Calculated properties

Calculations on ZrSnSiGeO₈ in Pmmm, orthorhombic with r²SCAN (remark: doubtful: the cell and its end members may not have kept one structure) yield a mixing enthalpy with respect to Pmmm Sn₂SiGeO₈ and Pmmm Zr₂SiGeO₈ of -0.132 meV atom⁻¹.